Computed values

| Formula | Space group | Method | Remark | ΔE_mix vs. Fm-3m Ti and Fm-3m Ni [meV atom⁻¹] |
|---|---|---|---|---|
| TiNi | P4/mmm | PET-OMat-S (machine-learned potential) | doubtful: the cell and its end members may not have kept one structure | -380.5 |